Calculated properties

arsenopyrite-type FeAsSe(010) surface, t_film = 14.5 Å | r²SCAN+rVV10 | ionization energy 4.77 eV
MnK₂GeF₆(101̄0) surface (space group No. 148), t_film = 3.5 Å | HSE12 | ionization energy 6.47 eV
ScKS₂(112̄0) surface (space group No. 166), t_film = 5.7 Å | HISS | ionization energy 5.23 eV
KHI₂(100) surface (space group No. 140), t_film = 11.8 Å | PBEsol | ionization energy 6.29 eV
KNO₂(010) surface (space group No. 14), t_film = 14.3 Å | HSE06 | ionization energy 6.19 eV
ordered Ga₀.₅Al₀.₅Sb(100) surface (space group No. 31), t_film = 8.7 Å | HSEsol+SOC | ionization energy 5.12 eV
Al₄InAs₃Sb₂(100) surface (space group No. 5), t_film = 18.8 Å | r²SCAN (remark: doubtful: this method may have relaxed the cell to another structure than the given one) | ionization energy 5.03 eV
ScCuSSe (space group C2/m), (100) surface, 12.4 Å film | r²SCAN+D3(BJ) | ionization energy 4.81 eV
Ag₂BaGeS₄(001) surface (space group No. 23), t_film = 15.9 Å | LDA | ionization energy 5.24 eV
Ga₃NP₂(010) surface (space group No. 44), t_film = 21.9 Å | mBEEF | ionization energy 5.79 eV
ZnYAsO(112̄0) surface (space group No. 166), t_film = 5.9 Å | LDA | ionization energy 4.38 eV
TlGaSe2 (space group I4/mcm), (100) surface, 15.9 Å film | HSE06 | ionization energy 6.25 eV
ZrHfS₂Se₂, two-dimensional (2D) nanosheet | r²SCAN | ionization energy 6.22 eV
ZrP₂O₆F₂, two-dimensional (2D) nanosheet | PBEsol | ionization energy 7.93 eV
Be2H3BO5 (space group P1), sheet, 1 layer | HSE06+D3(BJ) (remark: doubtful) | ionization energy 5.38 eV
ordered PbSe₀.₅Te₀.₅(001) surface (space group No. 141), t_film = 9.4 Å | LDA | ionization energy 4.71 eV